Within PET-OMat-S (machine-learned potential), In4NAs2Sb (R3m) (-3% uniaxial strain along [0001]) is found to have an atomic volume of 27 Å^3/atom.
Within LAK, the vanadium tin oxide V2SnO6 (P-31m, #162) (FM ordering) is found to have a N(E) within ~0.4 eV of EF of 0.412 states/eV per atom, a spin polarisation in the vicinity of the Fermi level of 99.90 % and a maximum atom-resolved spin moment of 1.019 μB.